Relaxed structures from a DFT study of interstitial O near the interface of SiO2 on the polar faces of GaN

They can include metastable forms and reference structures, such as a clean host or a free molecule. Learned potentials proposed many of the starting structures, and made any amorphous part.

A periodic cell (Ga158H12N150O147Si66, charge -2), relaxed in HSE06:
533
Lattice="11.0371 11.4701 0 -11.9201 11.4701 0 0.483 -0.349 25.1699" pbc="T T T"
N -9.168 8.869 0.442
N 2.305 8.867 0.443
N -3.012 7.224 0.511
N -3.457 18.697 0.503
N -6.875 11.133 0.611
N 4.596 11.134 0.604
N -2.091 4.203 0.701
N 3.229 5.752 0.718
N 0.124 6.497 0.727
N -6.06 8.031 0.696
N 5.415 8.033 0.687
N -2.532 15.673 0.699
N -5.665 16.369 0.743
N 5.812 16.37 0.748
N 2.789 17.22 0.718
N -0.317 17.967 0.719
N 1.018 3.492 0.849
N -0.763 9.582 0.835
N 7.723 10.376 0.84
N -1.203 21.055 0.82
N -1.16 1.211 0.901
N -3.75 10.368 0.85
N 1.45 11.946 0.861
N -10.021 11.951 0.851
N -1.602 12.678 0.914
N -4.715 13.413 0.903
N 6.76 13.417 0.893
N 0.575 14.955 0.857
N -7.801 14.212 0.964
N 3.673 14.211 0.973
Ga -7.397 9.369 1.227
Ga 4.078 9.368 1.222
Ga -3.459 5.452 1.271
Ga 1.887 7.079 1.275
Ga -1.217 7.754 1.267
Ga -4.272 8.564 1.335
Ga 7.202 8.569 1.322
Ga -10.443 10.11 1.322
Ga 1.034 10.105 1.333
Ga -3.9 16.924 1.266
Ga 1.445 18.55 1.266
Ga -1.659 19.227 1.252
Ga -2.498 2.452 1.436
Ga 2.772 4.014 1.442
Ga -0.35 4.756 1.373
Ga 5.005 6.221 1.372
Ga -5.153 11.602 1.396
Ga 6.319 11.606 1.385
Ga -8.191 12.375 1.357
Ga 3.282 12.372 1.36
Ga -2.937 13.924 1.445
Ga 2.327 15.485 1.448
Ga -0.792 16.227 1.368
Ga 4.561 17.691 1.378
Ga 0.57 1.726 1.494
Ga -2.018 10.907 1.503
Ga 9.46 10.909 1.485
Ga 0.126 13.193 1.512
Ga -6.033 14.675 1.528
Ga 5.444 14.675 1.53
N -1.219 7.792 3.249
N -7.375 9.336 3.218
N 4.097 9.334 3.213
N -3.852 16.981 3.249
N 1.464 18.534 3.238
N -1.662 19.264 3.23
N -0.325 4.74 3.323
N -3.412 5.514 3.255
N -6.486 6.275 3.314
N 4.994 6.271 3.306
N 1.907 7.062 3.251
N -4.278 8.553 3.282
N 7.195 8.553 3.265
N -10.444 10.089 3.275
N 1.029 10.086 3.288
N -5.156 11.608 3.35
N 6.313 11.612 3.334
N -8.227 12.381 3.327
N 3.242 12.377 3.332
N -0.766 16.211 3.318
N 0.591 1.701 3.405
N -2.522 2.459 3.379
N 2.775 3.995 3.369
N -2.052 10.862 3.421
N 9.424 10.866 3.4
N 0.149 13.167 3.428
N -2.958 13.926 3.391
N -6.04 14.678 3.436
N 5.435 14.681 3.437
N 2.331 15.469 3.377
Ga 0.13 6.537 3.914
Ga -2.963 7.276 3.946
Ga -6.055 8.067 3.928
Ga 5.421 8.065 3.921
Ga -9.119 8.828 3.927
Ga 2.359 8.83 3.938
Ga -0.314 18.014 3.899
Ga -3.406 18.75 3.931
Ga -1.172 21.03 3.937
Ga -1.182 1.191 4.013
Ga 1.008 3.49 4.003
Ga -2.097 4.256 3.971
Ga -5.156 5.016 3.985
Ga 3.227 5.787 3.956
Ga -0.729 9.556 3.958
Ga -3.833 10.331 3.982
Ga 7.64 10.334 3.957
Ga -6.925 11.098 3.965
Ga 4.552 11.094 3.96
Ga -9.998 11.874 3.954
Ga 1.478 11.864 3.974
Ga -1.625 12.657 4.034
Ga -4.718 13.39 4.018
Ga 6.759 13.388 4.011
Ga -7.824 14.17 4.008
Ga 3.652 14.166 4.003
Ga 0.561 14.966 4.01
Ga -2.535 15.728 3.971
Ga -5.595 16.485 3.981
Ga 2.778 17.266 3.956
N -1.18 1.186 5.943
N 1.009 3.474 5.927
N -2.098 4.257 5.915
N -5.165 5.02 5.924
N 3.242 5.774 5.894
N 0.141 6.532 5.878
N -2.96 7.287 5.902
N -6.035 8.064 5.892
N 5.433 8.059 5.88
N -9.106 8.828 5.876
N 2.365 8.837 5.89
N -0.72 9.567 5.905
N -3.827 10.334 5.931
N 7.636 10.338 5.893
N -6.918 11.104 5.921
N 4.556 11.098 5.912
N -10.007 11.885 5.891
N 1.465 11.864 5.921
N -4.726 13.399 5.948
N 6.748 13.4 5.939
N -7.823 14.182 5.95
N 3.651 14.175 5.943
N 0.561 14.953 5.939
N -2.53 15.724 5.913
N -5.603 16.484 5.918
N 2.791 17.262 5.896
N -0.304 18.012 5.855
N -3.404 18.759 5.879
N -1.158 21.047 5.875
N -1.621 12.642 5.972
Ga -2.522 2.458 6.55
Ga -0.319 4.739 6.539
Ga 1.922 7.048 6.513
Ga -1.194 7.797 6.545
Ga -10.431 10.106 6.526
Ga 9.413 10.843 6.514
Ga 2.33 15.485 6.54
Ga -0.763 16.244 6.546
Ga 1.453 18.523 6.532
Ga -1.637 19.277 6.527
Ga 0.598 1.681 6.574
Ga 2.762 4.005 6.564
Ga -3.414 5.519 6.6
Ga -6.486 6.289 6.576
Ga 5.001 6.284 6.58
Ga -4.276 8.557 6.579
Ga 7.197 8.563 6.558
Ga -7.352 9.323 6.571
Ga 4.131 9.319 6.582
Ga 1.032 10.086 6.577
Ga -2.049 10.831 6.562
Ga -5.148 11.613 6.576
Ga 6.325 11.61 6.568
Ga -8.255 12.383 6.554
Ga 3.23 12.372 6.552
Ga 0.163 13.155 6.571
Ga -2.961 13.934 6.554
Ga -6.042 14.703 6.566
Ga 5.434 14.7 6.555
Ga -3.852 16.991 6.587
N 1.946 7.051 8.435
N 9.419 10.837 8.428
N 0.606 1.669 8.521
N 2.73 4.012 8.498
N -0.324 4.717 8.474
N -6.483 6.288 8.533
N 5.011 6.273 8.53
N -1.199 7.797 8.491
N -4.262 8.56 8.538
N 7.201 8.572 8.492
N -7.325 9.322 8.535
N 4.148 9.321 8.541
N -10.391 10.13 8.456
N 1.037 10.091 8.543
N -2.024 10.816 8.507
N -5.13 11.615 8.524
N 6.329 11.624 8.508
N -8.251 12.393 8.495
N 3.228 12.378 8.496
N 0.182 13.15 8.528
N -2.966 13.919 8.478
N 8.499 13.925 8.469
N -6.044 14.704 8.507
N 5.421 14.714 8.492
N 2.313 15.505 8.463
N -0.767 16.245 8.484
N -3.865 16.972 8.527
N 1.452 18.527 8.465
N -1.649 19.299 8.455
N -3.437 5.515 8.557
Ga 0.179 6.518 9.007
Ga 3.628 14.211 9.044
Ga -2.094 4.218 9.136
Ga -6.915 11.145 9.115
Ga 4.572 11.131 9.14
Ga -1.633 12.64 9.052
Ga 9.828 12.618 9.068
Ga -4.728 13.423 9.15
Ga 6.738 13.425 9.133
Ga -7.844 14.214 9.065
Ga 0.563 14.985 9.117
Ga -2.524 15.699 9.142
Ga -0.328 18.052 9.126
Ga 1.904 20.289 9.126
Ga -1.129 21.09 9.077
Ga 0.984 3.45 9.202
Ga 3.24 5.775 9.182
Ga -2.95 7.284 9.208
Ga -6.001 8.035 9.212
Ga 5.498 8.028 9.242
Ga 2.367 8.799 9.153
Ga -0.709 9.54 9.214
Ga -3.788 10.343 9.181
Ga 7.684 10.344 9.178
Ga -9.993 11.883 9.218
Ga 1.502 11.86 9.196
Ga -5.622 16.468 9.25
Ga 5.828 16.466 9.245
Ga 2.771 17.271 9.175
Ga -3.41 18.771 9.168
N 0.243 6.508 10.869
N 9.778 12.591 10.935
N 3.561 14.244 10.918
N -7.89 14.252 10.945
N -1.619 12.635 10.955
N -0.351 18.091 11.037
N -0.95 21.127 10.952
N -2.114 4.204 11.064
N 3.25 5.76 11.099
N -9.059 8.808 11.062
N 2.404 8.812 11.094
N -3.719 10.364 11.119
N 7.714 10.403 11.082
N -6.919 11.165 11.083
N 4.544 11.152 11.122
N -4.753 13.416 11.097
N 6.688 13.453 11.07
N 0.514 14.97 11.079
N -2.527 15.641 11.06
N 2.763 17.278 11.089
N -3.427 18.715 11.075
N 0.905 3.414 11.21
N -2.953 7.267 11.183
N 5.518 8.035 11.211
N -5.975 8.056 11.232
N -0.661 9.467 11.217
N -9.94 11.923 11.26
N 1.518 11.884 11.268
N -5.654 16.426 11.261
N 5.769 16.447 11.258
Ga 4.192 9.318 11.488
Ga -7.322 9.357 11.461
Ga 0.11 13.155 11.46
Ga -0.362 4.829 11.603
Ga 0.412 1.531 11.736
Ga -1.107 7.587 11.662
Ga -1.922 10.867 11.733
Ga -5.102 11.624 11.712
Ga 6.381 11.635 11.696
Ga -8.143 12.539 11.715
Ga 3.336 12.535 11.734
Ga -2.955 13.874 11.718
Ga 8.505 13.853 11.658
Ga -6.158 14.604 11.72
Ga 5.285 14.6 11.71
Ga 2.291 15.502 11.747
Ga -0.8 16.308 11.664
Ga -3.827 16.948 11.732
Ga -1.671 19.423 11.658
Ga 2.728 3.998 11.782
Ga -3.449 5.438 11.772
Ga 1.925 7.003 11.772
Ga -10.332 10.075 11.825
Ga 9.58 10.715 11.822
Ga 1.411 18.513 11.811
Ga 4.96 6.296 11.94
Ga -4.192 8.619 11.895
Ga 1.107 10.029 11.909
Ga 4.448 17.753 11.963
Ga 7.519 8.691 12.063
O -2.576 20.524 12.847
O -0.848 6.046 13.057
O 10.618 11.88 13.228
O -7 13.52 13.198
O 4.333 13.575 13.201
H 2.722 3.918 13.313
H 1.687 6.93 13.284
O -1.185 11.426 13.337
H 2.244 15.427 13.27
H 1.305 18.461 13.33
O -5.358 11.206 13.424
O 8.602 13.561 13.441
O -0.823 16.683 13.427
O 6.238 11.68 13.476
O -2.975 13.353 13.455
O -3.505 16.817 13.495
O -3.28 5.276 13.565
O -10.015 9.744 13.587
O -4.073 8.922 13.697
O 6.796 9.127 13.694
O 1.471 9.737 13.653
O 4.772 6.329 13.775
O 4.269 17.805 13.794
Si -1.865 5.574 14.245
Si 9.416 12.43 14.241
Si -2.183 12.248 14.329
Si -2.137 16.778 14.327
Si -4.504 10.302 14.44
Si 6.946 10.567 14.394
O 8.475 11.164 14.671
Si -6.927 13.866 14.804
Si 4.368 13.966 14.796
O -8.303 8.114 14.919
O 3.159 8.058 14.934
Si -9.149 9.493 14.898
Si 2.366 9.464 14.944
O -5.775 15.022 14.907
O 5.51 15.138 14.878
O -1.287 4.282 14.995
O 3.502 10.633 14.976
O -8.043 10.688 14.966
O -3.2 11.14 14.958
Si 3.94 6.652 15.111
Si 3.405 18.13 15.12
O -1.903 6.824 15.277
O -8.372 14.387 15.314
O 2.904 14.471 15.255
O -2.139 15.499 15.313
O 2.223 17.011 15.341
O -2.113 18.097 15.306
O 2.818 5.475 15.353
O -0.917 1.68 15.515
O -1.335 12.994 15.502
O 0.999 3.467 15.718
O -5.53 10.124 15.698
O -6.507 12.621 15.735
O 6.072 10.514 15.774
O 4.744 12.773 15.8
O 0.375 14.99 15.782
Si 2.514 3.997 15.929
Si 1.891 15.537 15.925
Si -0.578 3.199 15.952
O -4.18 5.848 16.021
Si -6.829 11.049 15.974
Si 4.625 11.172 16.011
O -4.446 17.175 16.046
Si -1.144 14.503 16.072
Si 6.282 15.783 16.148
Si -5.094 15.682 16.224
O 1.485 9.525 16.29
O 1.032 20.996 16.256
Si -3.014 6.927 16.43
Si -3.266 18.268 16.41
O -6.771 6.718 16.543
O 4.817 6.766 16.518
O 8.278 8.378 16.599
O 7.44 14.782 16.649
O -3.338 8.501 16.681
O -1.023 9.844 16.875
O -4.112 14.599 16.903
O -1.432 21.333 16.875
O -6.307 15.887 17.284
O 5.168 15.877 17.327
O -1.157 3.35 17.481
O 2.665 4.053 17.517
Si -2.501 9.626 17.508
Si 0.457 9.564 17.502
Si 9.009 9.554 17.451
O -7.315 10.794 17.495
O 4.114 10.822 17.505
O 2.142 15.58 17.503
Si 0.041 21.044 17.492
O 8.073 10.861 17.642
O -1.616 14.541 17.645
Si 5.288 5.909 17.828
O -2.421 6.422 17.849
O -3.404 10.944 17.766
Si 4.784 17.364 17.86
O -2.753 17.839 17.891
Si -2.7 3.174 18
Si -3.152 14.546 18.206
O 0.504 8.149 18.315
O 0.083 19.631 18.309
O -10.545 10.775 18.506
O 0.876 10.773 18.519
O -4.922 6.396 18.698
O 6.623 6.381 18.668
O 8.072 13.229 18.718
Si 2.768 4.835 18.901
O 4.078 5.793 18.897
Si 7.535 11.72 18.917
Si 2.262 16.306 18.915
O 3.588 17.242 18.937
Si -3.388 5.92 19.049
O -2.131 9.139 19.017
O 9.336 9.123 18.989
Si -7.1 11.252 19.026
Si 4.392 11.267 19.03
O -3.176 4.308 19.072
Si -3.968 11.699 19.099
O 5.949 11.67 19.104
O -3.441 13.215 19.059
Si -3.772 17.389 19.066
O 1.471 5.771 19.155
O -5.554 11.636 19.204
O -3.559 15.784 19.184
O 0.977 17.244 19.203
O -7.946 12.611 19.286
O 3.548 12.618 19.331
Si 0.982 7.251 19.577
Si 0.523 18.745 19.591
O 2.889 3.638 19.965
O -7.523 10.015 20.006
O 3.982 10.024 20.014
Si -10.744 11.299 20.032
Si 0.711 11.291 20.05
O 2.4 15.09 19.951
O 2.252 7.99 20.249
O 1.638 1.362 20.289
Si 9.404 10.072 20.305
O 8.129 11.055 20.279
O 1.183 12.818 20.302
Si -8.811 13.55 20.288
Si 2.648 13.546 20.309
O 1.802 19.459 20.267
O -2.889 6.56 20.442
Si -2.065 10.034 20.368
O -3.389 10.946 20.419
O 10.665 11.076 20.403
O -0.832 11.074 20.457
O -3.343 18.082 20.456
O -0.251 7.04 20.631
O -0.715 18.593 20.644
Si -8.659 9.336 20.945
Si 2.831 9.335 20.936
O -9.866 10.405 21.048
O 1.616 10.394 21.037
Si -1.709 7.291 21.278
Si -2.176 18.832 21.283
O -1.952 8.88 21.472
O -2.459 20.42 21.453
O -7.974 13.646 21.666
O 3.471 13.669 21.694
O -6.56 11.516 22.348
O 4.903 11.531 22.342
O -8.247 8.923 22.467
O 3.224 8.917 22.462
O -1.837 6.721 22.815
Si -7.087 12.952 22.802
Si 4.374 12.962 22.811
O -2.275 18.24 22.814
O -5.74 8.97 23.42
O 5.719 8.974 23.412
O 4.934 4.502 23.501
O -0.41 4.605 23.548
O 1.121 7.657 23.532
O 4.498 15.981 23.495
O -0.858 16.085 23.541
O 0.687 19.128 23.531
O -1.676 2.245 23.613
O -3.111 4.409 23.64
O 2.341 5.058 23.566
O -5.881 13.73 23.561
O -2.118 13.718 23.618
O 5.584 13.732 23.572
O -3.55 15.89 23.636
O 1.902 16.53 23.564
O 1.132 1.189 23.739
O -4.497 6.579 23.665
O 6.975 6.581 23.656
O 0.687 12.661 23.748
O 4.278 6.929 23.811
O -3.138 8.647 23.826
Si 2.292 8.705 23.791
O 8.312 8.653 23.827
Ga -5.865 10.71 23.791
O -1.561 10.665 23.838
Ga 5.602 10.715 23.78
O 9.91 10.666 23.829
O -4.121 11.23 23.821
O 7.347 11.234 23.804
O 3.841 18.402 23.818
Si 1.857 20.177 23.794
Ga 0.775 5.904 23.94
Si -2.943 7.062 23.942
O -9.814 10.21 23.88
O 1.662 10.21 23.881
Ga 0.335 17.376 23.933
Si -3.393 18.54 23.939
O -8.212 12.514 23.954
O 3.261 12.51 23.968
Si -2.12 15.254 24.048
Ga -5.31 15.487 23.964
Ga 6.166 15.487 23.97
Ga -0.613 0.903 24.102
Si -1.678 3.78 24.05
Si 3.788 5.4 24.095
Si -5.733 7.572 24.1
Si 5.739 7.575 24.091
Ga -1.058 12.375 24.113
Si 3.349 16.871 24.095
Si 8.446 10.184 24.245
Si -3.023 10.176 24.255
Si -9.595 11.757 24.267
Si 1.877 11.754 24.276
H 1.511 3.094 24.998
H -0.334 9.353 24.991
H -4.258 13.027 25.049
H 7.213 13.035 25.04
H 1.071 14.547 25.007
H -0.77 20.826 24.976
H -7.24 13.881 25.12
H 4.236 13.879 25.129
